Simulation summary

When Bi2FeTiO6 (bismuth iron titanium oxide) (Pm) is calculated with r2SCAN+U shifted to the HSE06 gap, the refractive index for 589 nm light polarised at an angle of 12° to the a-axis is 2.42, the index of refraction along b at a wavelength of 589 nm is 2.48 and the RI at 589 nm (13° from the c axis) is 2.50.
When Rb2AgHCl6 (P21/c) is calculated with r2SCAN+rVV10 shifted to the HSE06 gap, the index of refraction at 589 nm almost perpendicular to the ab-plane is 2.98, the index of refraction along b at a wavelength of 589 nm is 3.09 and the refractive index for 589 nm light polarised at an angle of 9° to the a-axis is 4.26.
When Sn2O3 (tin oxide) (C2/m) is calculated with r2SCAN+rVV10 shifted to the HSE06 gap, the RI at 589 nm (7° from the c axis) is 2.11, the n(589 nm) nearly ⊥ bc is 2.54 and the index of refraction along b at a wavelength of 589 nm is 2.93.
When C4H8AgBF4S2 (P-1) is calculated with r2SCAN+rVV10 shifted to the HSE06 gap, the n(589 nm) at 44° from the b axis is 1.71, the RI at 589 nm (44° from the c axis) is 1.75 and the refractive index for 589 nm light polarised at an angle of 29° to the a-axis is 1.78.
When Fr2MnI5 (francium manganese iodide) (I4mm) is calculated with r2SCAN+U+rVV10 shifted to the HSE06 gap, the no(589 nm) is 1.61 and the index of refraction for c-polarized light (589 nm) is 1.72.
We ran r2SCAN+rVV10 shifted to the HSE06 gap on K3GaS3 (P21/c) and found that its refractive index for 589 nm light polarised at an angle of 52° to the a-axis is 1.97, its index of refraction along b at a wavelength of 589 nm is 1.98 and its RI at 589 nm (14° from the c axis) is 2.01.
When Ag2CuPuCl8 (silver copper plutonium chloride) (P-1) is calculated with r2SCAN+rVV10 shifted to the HSE06 gap, the n(589 nm) at 46° from the b axis is 1.24, the RI at 589 nm (48° from the c axis) is 2.38 and the RI at 589 nm (43° from the c axis) is 2.64.
When NbRb2I5Br (I4mm) is calculated with r2SCAN+rVV10 shifted to the HSE06 gap, the no(589 nm) is 2.42 and the index of refraction for c-polarized light (589 nm) is 2.95.
When Sr2MnNbO6 (strontium manganese niobium oxide) (I4/m) is calculated with r2SCAN+U shifted to the HSE06 gap, the no(589 nm) is 2.34 and the index of refraction for c-polarized light (589 nm) is 2.24.
We ran r2SCAN+rVV10 shifted to the HSE06 gap on CsRb4KSb2 (P-6m2) and found that its no(589 nm) is 2.46 and its index of refraction for c-polarized light (589 nm) is 2.67.
We ran r2SCAN+rVV10 shifted to the HSE06 gap on Cs3CePm2S6 (cesium cerium promethium sulfide) (C2/m) and found that its refractive index n for 589 nm light polarised normal to (001) is 2.02, its index of refraction along b at a wavelength of 589 nm is 2.10 and its refractive index na at 589 nm is 2.10.
We ran r2SCAN+U+rVV10 shifted to the HSE06 gap on MnIn3Br5 (manganese indium bromide) (I4/mcm) and found that its no(589 nm) is 2.68 and its index of refraction for c-polarized light (589 nm) is 2.42.